Calculated properties

Q: What does RPBE at r2SCAN's lattice give for the Oᵢ-B_C complex in 4H-silicon carbide (4H polytype, charge state +1, point group Cs)?
A: The B–O bond length at the defect is 1.391 Å.

Task: estimate the PBEsol at r2SCAN's lattice result for B on Si's site in Si2N2O (Cmc21) (charge -1, C1 symmetry).
Answer: B–O bond length at the defect 1.483 Å

Task: estimate the PBEsol at r2SCAN's lattice result for B on Be's site next to a vacancy of Be in wurtzite BeO (P63mc) (charge +1, C1 symmetry).
Answer: d_min(B–O) at the defect 1.429 Å